crystal, case, method, remark, result
amorphous In-Ga-Zn oxide (In:Ga:Zn = 1:1:4), "Zn atom (bonded to 4 O at 1.92 to 2.03 Å), defect-free, quenched sample 3", r²SCAN, such values missed their lab check; a learned potential made the glass, C_Q(⁶⁷Zn) -18.2 MHz; η (EFG) 0.34
amorphous InGaZnO4 generated with a cooling rate of 270 K/ps, "Zn atom (bonded to 4 O; 2.71 Å from the defect) at interstitial H (charge -1; as a hydroxyl; nearest metals Ga at 2.5 Å, Zn at 2.6 Å, Zn at 2.7 Å, In at 2.7 Å and Zn at 2.8 Å)", LAK on r²SCAN geometries, "such values missed their lab check; a learned potential made the glass; it may ionize in a larger cell; metals trap two of the electrons, and in HSE06 such forms are almost never as stable as charge +1; includes a lasting rearrangement of the glass", C_Q(⁶⁷Zn) 20.0 MHz
amorphous In-Ga-Zn-O (In:Ga:Zn = 2:2:1), "Zn atom (bonded to 4 O at 1.88 to 2.13 Å), undefected host, quenched structure no. 6", HSE06 on r²SCAN geometries, "such values missed their lab check; a learned potential made the glass; the sign means little, as η is near 1", C_Q(⁶⁷Zn) -23.1 MHz
In-Zn-O in the amorphous phase (In:Zn at. ratio 1:3), "Zn atom (bonded to 3 O; to 4 O without the defect; 2.44 Å from the defect) at an O vacancy (charge 0; the missing O was bonded to 1 In and 3 Zn; nearest metals Zn at 1.7 Å, Zn at 1.8 Å, In at 2.0 Å, Zn at 2.4 Å and In at 3.3 Å)", r²SCAN, such values missed their lab check; a learned potential made the glass, C_Q(⁶⁷Zn) 46.7 MHz; η (EFG) 0.50
Ga-Zn-O in the amorphous phase (Ga:Zn at. ratio 2:1), "Zn atom (bonded to 4 O at 1.90 to 2.03 Å), undefected host, quenched structure no. 1", r²SCAN, such values missed their lab check; a learned potential made the glass, C_Q(⁶⁷Zn) 31.7 MHz; η (EFG) 0.48
Ga-Zn-O in the amorphous phase (Ga:Zn at. ratio 1:2), "Zn atom (bonded to 4 O at 1.95 to 2.05 Å), undefected host, quenched structure no. 1", r²SCAN with semicore states, "such values missed their lab check; a learned potential made the glass; the sign means little, as η is near 1", C_Q(⁶⁷Zn) -20.9 MHz
amorphous In-Ga-Zn oxide (In:Ga:Zn = 5:1:3), "Zn atom (bonded to 3 O; to 4 O without the defect; 2.25 Å from the defect) at an O vacancy (charge 0; the missing O was bonded to 3 In; nearest metals In at 2.0 Å, Zn at 2.2 Å, In at 2.4 Å, In at 2.5 Å and In at 2.9 Å)", r²SCAN, such values missed their lab check; a learned potential made the glass; the structure isn't a minimum in HSE06; it may ionize in a larger cell, C_Q(⁶⁷Zn) -23.5 MHz; η (EFG) 0.54
amorphous In-Ga-Zn-O (In:Ga:Zn = 3:1:2), "Zn atom (bonded to 5 O; 2.29 Å from the defect) at interstitial H (charge +1; as a hydroxyl; nearest metals Zn at 2.3 Å, Zn at 2.3 Å, Zn at 2.5 Å, In at 2.6 Å and In at 2.7 Å)", r²SCAN, such values missed their lab check; a learned potential made the glass, C_Q(⁶⁷Zn) -13.5 MHz; η (EFG) 0.70
amorphous In-Ga-Zn-O (In:Ga:Zn = 2:1:1), "Zn atom (bonded to 4 O at 1.88 to 2.06 Å) (the higher in coupling of 2 such), undefected host, quenched structure no. 3", r²SCAN, "such values missed their lab check; a learned potential made the glass; the sign means little, as η is near 1", C_Q(⁶⁷Zn) 20.9 MHz; η (EFG) 0.92
amorphous In-Ga-Zn oxide (In:Ga:Zn = 4:2:3), "Zn atom (bonded to 4 O; 2.33 Å from the defect) at an O vacancy holding one H (charge -1; as H on metal; the missing O was bonded to 1 In, 1 Ga and 2 Zn; nearest metals In at 1.4 Å, In at 2.1 Å, In at 2.1 Å, Zn at 3.0 Å and Ga at 3.4 Å)", HSE06 on r²SCAN geometries, "such values missed their lab check; a learned potential made the glass; metals trap two of the electrons, and in HSE06 such forms are almost never as stable as charge +1", C_Q(⁶⁷Zn) 32.1 MHz
Ga-Zn-O in the amorphous phase (Ga:Zn at. ratio 1:5), "Zn atom (with a share of the trapped electrons; neighbours O at 1.97, 1.97 and 2.17 Å; nearest metal Zn at 2.53 Å; 2.25 Å from the defect) at an O vacancy (charge 0; the missing O was bonded to 4 Zn; nearest metals Zn at 1.5 Å, Zn at 1.6 Å, Zn at 2.3 Å, Zn at 2.4 Å and Zn at 3.6 Å)", LAK on r²SCAN geometries, such values missed their lab check; a learned potential made the glass, C_Q(⁶⁷Zn) 17.2 MHz; η (EFG) 0.75
amorphous In-Ga-Zn-O (In:Ga:Zn = 1:1:2), "Zn atom (bonded to 4 O at 1.84 to 2.26 Å), undefected host, quenched structure no. 2", LAK on r²SCAN geometries, such values missed their lab check; a learned potential made the glass, C_Q(⁶⁷Zn) -40.1 MHz
amorphous In-Zn oxide (In:Zn = 1:5), "Zn atom (bonded to 4 O at 1.98 to 2.13 Å), defect-free, quenched sample 1", LAK on r²SCAN geometries, such values missed their lab check; a learned potential made the glass, C_Q(⁶⁷Zn) 21.4 MHz
amorphous In-Ga-Zn-O (In:Ga:Zn = 1:3:2), "Zn atom (bonded to 4 O at 1.94 to 2.05 Å), undefected host, quenched structure no. 3", HSE06 on r²SCAN geometries, such values missed their lab check; a learned potential made the glass, C_Q(⁶⁷Zn) 14.1 MHz
amorphous In-Ga-Zn-O (In:Ga:Zn = 4:1:1), "Zn atom (bonded to 4 O; 3.97 Å from the defect) at an O vacancy (charge +2; the missing O was bonded to 1 In, 1 Ga and 2 Zn; nearest metals In at 2.3 Å, Zn at 2.4 Å, Zn at 2.5 Å, Ga at 3.1 Å and Zn at 3.2 Å)", LAK on r²SCAN geometries, such values missed their lab check; a learned potential made the glass; includes a lasting rearrangement of the glass, C_Q(⁶⁷Zn) 15.0 MHz
amorphous In-Ga-Zn oxide (In:Ga:Zn = 2:1:2), "Zn atom (bonded to 4 O; 3.05 Å from the defect) at interstitial H (charge +1; as a hydroxyl; nearest metals Zn at 2.5 Å, Zn at 2.6 Å, In at 2.8 Å, Zn at 2.9 Å and Zn at 3.0 Å)", r²SCAN, such values missed their lab check; a learned potential made the glass, C_Q(⁶⁷Zn) 18.2 MHz; η (EFG) 0.38
amorphous In-Ga-Zn-O (In:Ga:Zn = 2:1:3), "Zn atom (bonded to 4 O; to 5 O without the defect; 3.77 Å from the defect) at interstitial H (charge +1; as a hydroxyl; nearest metals Zn at 2.3 Å, In at 2.3 Å, Zn at 2.4 Å, Ga at 2.7 Å and Zn at 3.0 Å)", r²SCAN, such values missed their lab check; a learned potential made the glass, C_Q(⁶⁷Zn) -22.7 MHz; η (EFG) 0.85
amorphous In-Ga-Zn-O (In:Ga:Zn = 3:1:1), "Zn atom (bonded to 4 O; 2.84 Å from the defect) at interstitial H (charge +1; as a hydroxyl; nearest metals In at 2.5 Å, Zn at 2.6 Å, In at 2.8 Å, In at 2.8 Å and Zn at 2.8 Å)", LAK on r²SCAN geometries, such values missed their lab check; a learned potential made the glass; includes a lasting rearrangement of the glass, C_Q(⁶⁷Zn) 23.8 MHz
amorphous In-Ga-Zn-O (In:Ga:Zn = 5:1:6), "Zn atom (bonded to 4 O at 1.91 to 2.02 Å), undefected host, quenched structure no. 2", HSE06 on r²SCAN geometries, such values missed their lab check; a learned potential made the glass, C_Q(⁶⁷Zn) 23.2 MHz
amorphous In-Ga-Zn-O (In:Ga:Zn = 1:3:6), "Zn atom (bonded to 4 O; 2.40 Å from the defect) at interstitial H (charge -1; as a hydroxyl; nearest metals Zn at 2.4 Å, Zn at 2.5 Å, Ga at 2.8 Å, Ga at 2.9 Å and Zn at 2.9 Å)", HSE06 on r²SCAN geometries, "such values missed their lab check; a learned potential made the glass; it may ionize in a larger cell; metals trap two of the electrons, and in HSE06 such forms are almost never as stable as charge +1", C_Q(⁶⁷Zn) -18.5 MHz
In-Zn-O in the amorphous phase (In:Zn at. ratio 1:1), "Zn atom (bonded to 4 O; 3.54 Å from the defect) at an O vacancy (charge 0; the missing O was bonded to 2 In and 1 Zn; nearest metals In at 1.7 Å, Zn at 1.7 Å, In at 1.8 Å, Zn at 3.4 Å and Zn at 3.5 Å)", r²SCAN, such values missed their lab check; a learned potential made the glass, C_Q(⁶⁷Zn) 22.3 MHz; η (EFG) 0.63